Computed values

Calculations on an ordered monolayer of the phosphonic acid C18H39O3P (R-PO(OH)2 → RPO3* + H2, R = octadecyl) on bare Cu(111) (4.55 molecules per nm², 1 per cell) with r2SCAN+rVV10 on rev-vdW-DF2 geometries (remark: not checked against measurements) yield an average reaction energy per adsorbate (uncoated surface and gas as reference, negative = favourable) of -2.41 eV and a Φ_bare of 4.96 eV.

Calculations on the gas-phase dissociative ionization e⁻ + Ir(iPr-amd)(CO) → Ir(iPr-amd)⁺ + CO + 2 e⁻ (iPr-amd: N,N'-diisopropylacetamidinato) with r2SCAN-D4//ωB97X-D3(BJ) (remark: not checked against measurements) yield a thermochemical threshold at 0 K of 9.26 eV.

Calculations on an O atom (neighbours In at 2.08 Å (which has 5 O), In at 2.11 Å (6 O), In at 2.16 Å (6 O)) in amorphous In-Ga-Zn oxide (In:Ga:Zn = 10:1:1) (defect-free, quenched sample 2, 1 eV broadening, energy scale calibrated to ZnO's measured peak) with LAK with a full core hole on r2SCAN geometries (remark: such values missed their lab check; a learned potential made the glass) yield an O K-edge XANES onset energy at σ = 0.25 Mb of 531.01 eV, a centre of gravity of the oxygen K-edge X-ray absorption spectrum over 528–548 eV of 538.23 eV, a photon energy of the 1st of 2 absorption maxima at the oxygen K edge of 533.3 eV and a position of the 2nd of 2 oxygen K-edge absorption peaks of 537.4 eV.

With CCSD(T)//PBE0-D3(BJ), we obtain for the gas-phase reaction IrCl(PF3)2 + NH3 → Ir(NH2)(PF3)2 + HCl (remark: not checked against measurements; the saddle lies below the separated products; the barrier from the reactants' complex may be much higher) a single-step enthalpy barrier at 298 K from separated reactants of 52.1 kJ/mol.

Calculations on a short-circuited metal-ferroelectric-metal capacitor of P4mm KNbO3(001) with NbO2-terminated SrNbO3(001) as the metal (17 cation planes thick, ending in KO, cubic perovskite SrNbO3 strained to fit the film, abrupt single-domain model, polarity named as it started, planes counted from the interface that the polarization points away from) with r2SCAN+rVV10 (remark: not checked against measurements; the film lost most of its polarization as it relaxed) yield a Fermi-level density of states of cation layer 7 of 0.0072 per eV per cation, a Fermi-level density of states of cation layer 8 of 0.70 per eV per cation, a Fermi-level density of states of cation layer 9 of 0.011 per eV per cation, a Fermi-level density of states of cation layer 10 of 0.97 per eV per cation, a Fermi-level density of states of cation layer 11 of 0.012 per eV per cation and a Fermi-level density of states of cation layer 12 of 0.79 per eV per cation.

With r²SCAN, we obtain for interstitial B at the Σ5 (310)[001] symmetric tilt grain boundary in θ-CuAl2 (one solute atom per 0.91 nm²) (remark: not checked against measurements) a change in ideal work of separation per segregant atom, Rice-Wang thermodynamic model, segregant at its most favourable site on either fracture surface (negative if embrittling) of -0.21 eV, a change in work of separation per area, solute in the most favourable surface site on either side of the fracture of -0.04 J m-2 and a free-surface segregation energy ΔE_seg^FS in CuAl2, relative to the solute on an interstitial bulk site, for the most stable site on either fracture surface (negative = segregation favored) of -0.52 eV.

With a mean-field microkinetic model on rev-vdW-DF2 (worse than guessing on published processes), we obtain for RhCp(CO)2 + H2O2 thermal ALD of Rh on an Rh(111) substrate (doses: 10 Pa for 2 s then 100 Pa for 10 s, with 5 s purges) (remark: this model missed its lab check; depends on steps whose barriers are unknown; the model has no sink for the precursor's carbon, so any that stays limits growth; self-limited growth) a net Rh atom uptake per ALD cycle at 200 °C of 10 atoms/nm², a net Rh atom uptake per ALD cycle at 300 °C of 7.6 atoms/nm² and a net Rh atom uptake per ALD cycle at 400 °C of 4.6 atoms/nm².

With r2SCAN-D4//ωB97X-D3(BJ), we obtain for the gas-phase dissociative electron attachment e⁻ + SiF2(OMe) → SiF2⁻ + OCH3 (remark: not checked against measurements) a thermochemical threshold at 0 K of 2.47 eV.